CaScInGa in P4mm was studied in r²SCAN, where its mean Bader charge (Ca) equals 1.28 e, its mean Bader charge (Sc) equals 1.39 e, its mean Bader charge (In) equals -1.22 e and its mean Bader charge (Ga) equals -1.45 e.
Within r²SCAN, Ti₂O (dititanium oxide) in Cmcm is found to have a mean Bader charge (Ti) of 0.73 e and a mean Bader charge (O) of -1.47 e.
Within r2SCAN+rVV10, RbMo₃Te₃ in P6₃/m is found to have a mean Bader charge (Rb) of 0.79 e, a mean Bader charge (Mo) of 0.48 e and a mean Bader charge (Te) of -0.74 e.
Within r²SCAN, Y3MoB7 in Cmcm is found to have a mean Bader charge (Y) of 1.65 e, a mean Bader charge (Mo) of 0.77 e and a mean Bader charge (B) of -0.82 e.
Within r²SCAN, Y₄CoAg in F-43m is found to have a mean Bader charge (Y) of 1.10 e, a mean Bader charge (Co) of -2.51 e and a mean Bader charge (Ag) of -1.56 e.
Within r²SCAN, Ca2Mg3Pt2 in C2/m is found to have a mean Bader charge (Ca) of 1.34 e, a mean Bader charge (Mg) of 1.19 e and a mean Bader charge (Pt) of -3.12 e.
Within r²SCAN, Ca₂ScPt₃Si₄ in P-4m2 is found to have a mean Bader charge (Ca) of 1.42 e, a mean Bader charge (Sc) of 1.54 e, a mean Bader charge (Pt) of -1.90 e and a mean Bader charge (Si) of 0.33 e.
LaNiAu in C2/m was studied in r²SCAN, where its mean Bader charge (La) equals 1.56 e, its mean Bader charge (Ni) equals -0.66 e and its mean Bader charge (Au) equals -0.90 e.